Simulation summary

Compound; Symmetry; measured; Theory; Remark; Result
Zn2SnO4(100) [spinel (110)] on TmNiSb(110); -; -; r2SCAN+rVV10; -; "work of separation 2.08 J/m²; shortest distance across 1.95 Å; interface dipole 0.603 eV"
FeCo(110) on InP(110); -; -; r2SCAN+rVV10; this method failed a lab check: work of separation; work of separation 2.24 J/m²
K3As(10-10) on ZnO(11-20); -; -; r2SCAN+rVV10; -; "work of separation 0.785 J/m²; shortest distance across 2.46 Å; interface dipole -2.35 eV"
monolayer phosphorene on Y(0001); -; -; r2SCAN+rVV10; the sheet didn't stay whole; "unrelaxed work of separation 3.88 J/m²; spacing 2.09 Å; work function of the contact 3.35 eV; change of vacuum level on adding the sheet 1.17 eV"
Hf3SnO8; P-1; -; r²SCAN; -; volume 11.6 Å³ per atom
MoSe2(0001) with a PrSF(001) overlayer; -; -; r2SCAN+rVV10 with HSE06 band edges; 4f levels left out; "valence offset (film less substrate) -1.48 eV; conduction offset (film less substrate) -0.808 eV"
CuBSe2(101) with a RbLaO2(10-14) overlayer; -; -; r2SCAN+rVV10 with HSE06 band edges; -; "valence offset (film less substrate) -1.28 eV; conduction offset (film less substrate) 1.13 eV"
δ-Ni2Si; -; Young's modulus 160.88 GPa; r²SCAN; -; "shear modulus 72 GPa; Young's modulus 194 GPa"